Task: estimate the r2SCAN+rVV10 result for LuOBr in P4/nmm.
Answer: quadrupole coupling size (O) 0.699 MHz, highest NQR line (O) 0.210 MHz, field gradient Vzz (Br) -8.32 ×10²¹ V/m², field gradient's asymmetry (Br) 0.00, quadrupole coupling size (Br) 62.1 MHz and highest NQR line (Br) 31.0 MHz

Task: estimate the r2SCAN result for BaPdZn2Ga in Imm2.
Answer: quadrupole coupling size (Pd) 113 MHz, highest NQR line (Pd) 33.9 MHz, field gradient Vzz (Ga) 3.16 ×10²¹ V/m², field gradient's asymmetry (Ga) 0.54, quadrupole coupling size (Ga) 13.1 MHz and highest NQR line (Ga) 6.85 MHz

Q: What does r2SCAN give for SrMgPdGa2 in Imm2?
A: The quadrupole coupling size (Mg) is 2.21 MHz, the highest NQR line (Mg) is 0.602 MHz, the field gradient Vzz (Pd) is 9.24 ×10²¹ V/m², the field gradient's asymmetry (Pd) is 0.02, the quadrupole coupling size (Pd) is 147 MHz and the highest NQR line (Pd) is 44.2 MHz.

Q: What does r2SCAN+rVV10 give for Sr8PdCu2 in C2/m?
A: The quadrupole coupling size (Cu) is 14.5 MHz and the highest NQR line (Cu) is 8.37 MHz.

Q: What does r2SCAN give for NbMnPd2 in P4/mmm?
A: The quadrupole coupling size (Mn) is 1.43 MHz, the highest NQR line (Mn) is 0.429 MHz, the field gradient Vzz (Pd) is -3.71 ×10²¹ V/m², the field gradient's asymmetry (Pd) is 0.20, the quadrupole coupling size (Pd) is 59.2 MHz and the highest NQR line (Pd) is 17.6 MHz.

Task: estimate the r2SCAN result for V2CoRh5 in Pbam.
Answer: quadrupole coupling size (Co) 32.1 MHz and highest NQR line (Co) 6.85 MHz

Q: What does r2SCAN give for BiInGa2S6 in C2/c?
A: The quadrupole coupling size (In) is 209 MHz, the highest NQR line (In) is 34.6 MHz, the field gradient Vzz (Ga) is -1.53 ×10²¹ V/m², the field gradient's asymmetry (Ga) is 0.78, the quadrupole coupling size (Ga) is 6.32 MHz and the highest NQR line (Ga) is 3.47 MHz.

Q: What does r2SCAN give for TaNb2Mn9 in R-3m?
A: The quadrupole coupling size (Nb) is 13.5 MHz and the highest NQR line (Nb) is 2.12 MHz.

Task: estimate the r2SCAN+rVV10 result for Ca2LaCBi in P4/mmm.
Answer: quadrupole coupling size (Bi) 18.1 MHz and highest NQR line (Bi) 3.02 MHz

Q: What does r2SCAN give for V4MnSi3 in I4/mcm?
A: The quadrupole coupling size (Mn) is 35.8 MHz and the highest NQR line (Mn) is 9.90 MHz.

Task: estimate the r2SCAN result for FeAgZn in P4/nmm.
Answer: quadrupole coupling size (Zn) 2.25 MHz and highest NQR line (Zn) 0.676 MHz

Task: estimate the r2SCAN result for ScCoGa2 in Cmcm.
Answer: quadrupole coupling size (Co) 18.6 MHz, highest NQR line (Co) 3.64 MHz, field gradient Vzz (Ga) 6.44 ×10²¹ V/m², field gradient's asymmetry (Ga) 0.01, quadrupole coupling size (Ga) 26.6 MHz and highest NQR line (Ga) 13.3 MHz

Q: What does r2SCAN give for Zr2Pd2Ga3 in C2/m?
A: The quadrupole coupling size (Pd) is 76.5 MHz and the highest NQR line (Pd) is 22.8 MHz.

Task: estimate the r2SCAN result for Mg2IrGe in P63/mmc.
Answer: quadrupole coupling size (Ge) 84.5 MHz and highest NQR line (Ge) 14.1 MHz

Task: estimate the r2SCAN result for Al2MoO4(SeO3)2 in Pnma.
Answer: quadrupole coupling size (Mo) 5.21 MHz and highest NQR line (Mo) 1.45 MHz

Task: estimate the r2SCAN+U result for Ba2LaMoO6 in P2_1/c.
Answer: quadrupole coupling size (La) 40.4 MHz, highest NQR line (La) 8.53 MHz, field gradient Vzz (Mo) 7.82 ×10²¹ V/m², field gradient's asymmetry (Mo) 0.27, quadrupole coupling size (Mo) 4.16 MHz and highest NQR line (Mo) 1.23 MHz